DFT results

When GaAs (space group F-43m) (under a constant hydrostatic pressure of 4 GPa, in shear on (111) along [11-2], other stresses relaxed, stress and strain counted from the hydrostatic state) is calculated with HSE06 on r2SCAN geometries (remark: on a coarse k-mesh that may miss the band edges), the band gap at the r2SCAN maximum stress is 0.00 eV. When the Σ5 (110)/(7-10)[001] asymmetric tilt grain boundary in diamond-cubic Si is calculated with DFT-PBEsol (remark: from thin grains and few k-points, so it can be tenths of an eV off), the calculated band-gap energy is 0.65 eV. We ran HSE06 on r2SCAN geometries on an ordered alloy with sulfur at a site fraction x = 1/8 on the nitrogen sublattice of aluminum nitride (space group P63mc) (wurtzite structure, neutral Al8N7S cell of symmetry P3m1, in shear on (10-10) along [-12-10], other stresses relaxed) (remark: on a coarse k-mesh that may miss the band edges) and found that its band gap at the r2SCAN peak stress (highest occupied to lowest unoccupied level, zero if the solute adds carriers) is 0.00 eV. We ran DFT-r2SCAN on Ge (space group Fd-3m) (under a constant hydrostatic pressure of 8 GPa, in tension along [100], other stresses relaxed, stress and strain counted from the hydrostatic state) (remark: past the first instability in r2SCAN; on a coarse k-mesh that may miss the band edges) and found that its band gap at the r2SCAN maximum stress is 0.00 eV. When (0001) cleavage of silicon nitride (space group P63/m) (β-Si3N4-type structure, cut between atomic planes 1.45 Å apart, with Si and N outermost on both sides) is calculated with DFT-r2SCAN (remark: on a k-mesh that may miss the band edges), the calculated band gap at a rigid opening of 0.15 Å is 4.72 eV, the calculated band gap at a rigid opening of 0.3 Å is 4.36 eV, the calculated band gap at a rigid opening of 0.45 Å is 3.90 eV, the calculated band gap at a rigid opening of 0.6 Å is 3.40 eV, the calculated band gap at a rigid opening of 0.8 Å is 2.78 eV and the calculated band gap at a rigid opening of 1.05 Å is 2.11 eV. When m-HfO2 (130) twin boundary is calculated with DFT-HSE06 (remark: from thin grains and few k-points, so it can be tenths of an eV off; a lower structure may exist), the calculated band-gap energy is 5.59 eV, the highest occupied level vs. bulk VBM is 0.12 eV and the lowest unoccupied level relative to the bulk conduction band minimum is 0.01 eV. When the Σ5 (430)/(100)[001] asymmetric tilt grain boundary in rock-salt MgO is calculated with DFT-PBEsol (remark: from thin grains and few k-points, so it can be tenths of an eV off), the calculated band-gap energy is 3.48 eV. We ran HSE06 on r2SCAN geometries on carbon (space group Fd-3m) (under a constant hydrostatic pressure of 4 GPa, in shear on (111) along [11-2], other stresses relaxed, stress and strain counted from the hydrostatic state) (remark: on a coarse k-mesh that may miss the band edges) and found that its band gap at the r2SCAN maximum stress is 0.00 eV. When gallium nitride (space group P63mc) (wurtzite structure, in shear on (11-22) along [-1-123], other stresses relaxed) is calculated with DFT-r2SCAN (remark: on a k-mesh that may miss the band edges), the calculated band gap at 17.5% shear strain is 1.49 eV, the calculated band gap at 21% shear strain is 1.36 eV, the calculated band gap at 24.5% shear strain is 1.26 eV, the calculated band gap at 28% shear strain is 1.20 eV, the calculated band gap at 29.8% shear strain is 1.18 eV and the calculated band gap at 31.5% shear strain is 1.17 eV. When silicon carbide (space group F-43m) (in tension along [100], other stresses relaxed) is calculated with DFT-r2SCAN (remark: on a k-mesh that may miss the band edges), the calculated E_gap (tensile strain = 0%) is 1.72 eV, the calculated E_gap (tensile strain = 1%) is 1.66 eV, the calculated E_gap (tensile strain = 2.5%) is 1.56 eV, the calculated E_gap (tensile strain = 5%) is 1.42 eV, the calculated E_gap (tensile strain = 7.5%) is 1.27 eV and the calculated E_gap (tensile strain = 10%) is 1.12 eV. We ran DFT-r2SCAN on LiNbO3 (space group R3c) (LiNbO3-type structure, in compression along [10-10], other stresses relaxed) (remark: on a k-mesh that may miss the band edges; past the first instability in r2SCAN) and found that its calculated band gap at 18% compressive strain is 3.10 eV, its calculated band gap at 20% compressive strain is 2.83 eV, its calculated band gap at 21% compressive strain is 2.70 eV and its calculated band gap at 22% compressive strain is 2.54 eV. When the (10-14) twin boundary in corundum Al2O3 is calculated with DFT-r2SCAN (remark: from thin grains and few k-points, so it can be tenths of an eV off; the two grains' band edges are offset, which narrows the gap), the calculated band-gap energy is 6.03 eV. We ran DFT-HSE06 on the (-201) twinning boundary in the β polymorph of Ga2O3 (remark: from thin grains and few k-points, so it can be tenths of an eV off) and found that its calculated band-gap energy is 4.06 eV, its highest occupied level vs. bulk VBM is 0.10 eV and its lowest unoccupied level relative to the bulk conduction band minimum is -0.02 eV. When aluminum arsenide (space group F-43m) (in tension along [110], other stresses relaxed) is calculated with DFT-r2SCAN (remark: on a k-mesh that may miss the band edges), the calculated E_gap (tensile strain = 12.5%) is 0.73 eV, the calculated E_gap (tensile strain = 15%) is 0.55 eV, the calculated E_gap (tensile strain = 17.5%) is 0.38 eV, the calculated E_gap (tensile strain = 20%) is 0.24 eV, the calculated E_gap (tensile strain = 22.5%) is 0.00 eV and the calculated E_gap (tensile strain = 25%) is 0.00 eV. When InP (space group F-43m) (in shear on (111) along [11-2], other stresses relaxed) is calculated with DFT-r2SCAN (remark: on a k-mesh that may miss the band edges), the calculated band gap at 38.5% shear strain is 0.00 eV, the calculated band gap at 42% shear strain is 0.00 eV and the calculated band gap at 45.5% shear strain is 0.00 eV.